When a free-standing (100) slab of polar orthorhombic (Pca21) Hf0.5Zr0.5O2 with 6 cation layers (c as the polar axis, Hf layers alternating with Zr layers, each surface carrying 2 adsorbed H2O per 26 Å²) is calculated with one-shot HSE06 on r²SCAN+rVV10 orbitals and geometries (remark: not checked against measurements; sensitive to the arrangement of H; the k-mesh can miss a band edge), the ionisation potential at the positive polar surface is 6.95 eV, the VBM depth below the vacuum level of the negative polar face is 6.86 eV, the electron affinity χ of the positively poled surface is 1.13 eV, the electron affinity χ of the negatively poled surface is 1.05 eV and the calculated band gap Eg (counting any surface states) is 5.82 eV.
We ran one-shot HSE06 on r²SCAN+rVV10 orbitals and geometries on a free-standing (011) slab of polar orthorhombic (Pca21) HfO2 with 8 cation layers (polar axis [001], coverage of 3 H2O per 37 Å² on each face, with 1 H⁺ per 37 Å² shifted from the positive face to the negative face) (remark: not checked against measurements; some molecules are loosely bound and turn easily; sensitive to the arrangement of H; the k-mesh can miss a band edge) and found that its ionisation potential at the positive polar surface is 7.28 eV, its VBM depth below the vacuum level of the negative polar face is 7.36 eV, its electron affinity χ of the positively poled surface is 1.00 eV, its electron affinity χ of the negatively poled surface is 1.08 eV and its calculated band gap Eg (counting any surface states) is 6.28 eV.
We ran one-shot HSE06 on r²SCAN+rVV10 orbitals and geometries on a free-standing (011) slab of polar orthorhombic (Pca21) ZrO2 with 8 cation layers (polar axis: c, cell: 1x2 (76 Å²), adsorbates: OH⁻ (positive face) and H⁺ (negative face), pairs per cell: 1) (remark: not checked against measurements; sensitive to the arrangement of H; the k-mesh can miss a band edge) and found that its ionisation potential at the positive polar surface is 7.18 eV, its VBM depth below the vacuum level of the negative polar face is 7.27 eV, its electron affinity χ of the positively poled surface is 1.99 eV, its electron affinity χ of the negatively poled surface is 2.08 eV and its calculated band gap Eg (counting any surface states) is 5.20 eV.